Compound & System & Functional & Remark & Result \\
\hline
amorphous ternary oxide containing gallium and zinc in a mole ratio of 1 to 5 & O atom (neighbours Zn at 1.93 Å (which has 4 O), Zn at 1.94 Å (4 O), Zn at 1.96 Å (4 O), Zn at 2.06 Å (5 O); 3.55 Å from the defect) at an O vacancy (charge 0; the missing O was bonded to 4 Zn; nearest metals Zn at 1.5 Å, Zn at 1.6 Å, Zn at 2.3 Å, Zn at 2.4 Å and Zn at 3.6 Å) & r²SCAN & such values missed their lab check; a learned potential made the glass & C_Q(¹⁷O) -2.12 MHz; η (EFG) 0.80 \\
amorphous InGaZnO$_{4}$ quenched at 3 K/ps & O atom (bonded to 1 In, 1 Ga and 2 Zn; 2.72 Å from the defect) at interstitial H (charge -1; as H on metal; nearest metals In at 1.9 Å, In at 2.0 Å, Ga at 2.7 Å, Ga at 2.8 Å and Zn at 3.0 Å) & LAK on r2SCAN geometries & such values missed their lab check; a learned potential made the glass; usually not the lowest form at this charge & C_Q(¹⁷O) -3.39 MHz \\